Calculated properties

Crystal & System & Theory & Remark & Result \\
\hline
a-InGaZnO$_4$ (cooling rate 3 K/ps) & In atom (bonded to 6 O at 2.07 to 2.51 Å), defect-free, quenched sample 2 & r2SCAN meta-GGA & such values missed their lab check, which had only other elements; a learned potential made the glass & C_Q (e²qQ/h) of ¹¹⁵In -273 MHz; asymmetry η$_Q$ of the quadrupole coupling tensor 0.63 \\
Al(CH3)3 adsorbed on Al-terminated θ-CuAl2(001) precovered with 1.6 hfac per nm² & 1.83 nm² cell, hfac: hexafluoroacetylacetonate & optB88-vdW//rev-vdW-DF2 & the same calculation in rev-vdW-DF2 missed its lab check on clean surfaces; the surface itself rearranges & adsorption energy E$_{ads}$ (negative = bound) -0.97 eV \\
gas-phase reaction HMe-amd → CH3NC(CH3)NCH2 + H2 & HMe-amd: N,N'-dimethylacetamidine & optB88-vdW//PBE0-D3(BJ) & the same calculation in ωB97M-V missed its lab check on main-group barriers & activation enthalpy ΔH‡ at 298 K, one step 272.7 kJ/mol \\
amorphous multicomponent oxide with In, Ga and Zn cations in a mole ratio of 1:3:6 & Zn atom (bonded to 5 O at 1.92 to 2.47 Å), defect-free, quenched sample 4 & r2SCAN with semicore states & such values missed their lab check; a learned potential made the glass & ⁶⁷Zn NQCC (C_Q) -19.6 MHz \\
pseudomorphic Co overlayer on Pd(100) & - & rev-vdW-DF2 & the same calculation in r2SCAN+rVV10 missed its lab check on wetting & layer 1 addition energy per atom, relative to the equilibrium bulk metal (negative: wets) 0.54 eV; ΔE per atom for adding monolayer 2 from unstrained bulk metal -0.04 eV; ΔE per atom for adding monolayer 3 from unstrained bulk metal 0.20 eV; first-monolayer wetting energy per unit area relative to the bulk metal (negative = wetting) 1.12 J m-2; adsorption energy per atom of the first monolayer, free-atom reference (positive = exothermic) 4.63 eV; first-monolayer subsurface energy relative to the surface overlayer, per atom (negative if burial is favoured) -0.60 eV \\
β-gallium(III) oxide & Re substituting for Ga, in its lowest form at each charge & HSE06 hybrid DFT & the supercell may bias an open shell's anisotropy; not checked against measurements & P$_{min}$ (q = +2, E$_F$ at VBM), lowest principal value of the elastic dipole tensor P$_{ij}$ (P > 0 for expansion) 2.8 eV; middle principal elastic dipole moment at charge +2, Fermi level at VBM (sign convention: positive expands the crystal) 5.2 eV; largest principal value of the elastic dipole tensor in charge state +2 with the Fermi level at the VBM (positive for lattice expansion) 8.0 eV \\
an isolated pair of neutral Zn and La atoms & lowest electronic state found, relative to the separate atoms & scalar-relativistic ωB97M-V & not checked against measurements & pair potential V(r) at r = 0.3 Å 9987.5 eV; pair potential V(r) at r = 0.35 Å 6737.4 eV; pair potential V(r) at r = 0.4 Å 4689.0 eV; pair potential V(r) at r = 0.45 Å 3281.2 eV; pair potential V(r) at r = 0.5 Å 2357.7 eV; pair potential V(r) at r = 0.6 Å 1312.4 eV \\
surface reaction SiBr$_3$Cl_ads → SiBr$_3$_ads + Cl_ads on C54-type TiSi$_2$(131) terminated by both Si and Ti atoms (axis convention a < b < c) & - & rev-vdW-DF2 & this method missed its lab check; it probably has a faster way to split; only an estimate, as no saddle converged; a reactant or product has no intact minimum & transition-state energy relative to the gas-phase reactant -1.10 eV \\